Calculated properties

VPb2 intermetallic (P6222, No. 180) | DFT (LDA) (remark: not the ground state) | density of states within about 0.2 eV of the Fermi energy 1.431 states/eV per atom | spin polarisation in the vicinity of the Fermi level 41.51 % | max. atomic spin moment m_s 3.078 Bohr magnetons